{"compound": "B3BaLiS6", "space_group": "No. 9", "method": "r²SCAN shifted to the HSE06 gap", "n(0)": 2.05, "high-frequency dielectric constant": 4.21, "refractive index at 589 nm": 2.13, "long-wavelength refractive-index anisotropy": 0.354, "birefringence at a wavelength of 589 nm": 0.410, "Abbe no.": 18}